First-principles data

Crystal & Case & Functional & Remark & Removal energy (at the easiest site found, with any ligands taken from the surface) [eV] \\
\hline
bromine-exchanged hydroxylated α-Al2O3(0001) (15.3 bridging OH nm⁻², 10.2 nm⁻² of them replaced by Br) & removal of one surface atom as AlBr3(g), 1.37 nm² cell & rev-vdW-DF2//r²SCAN+rVV10 & not checked against measurements; a rebuilt layer, which a real surface needn't reach; an upper bound & 1.01 \\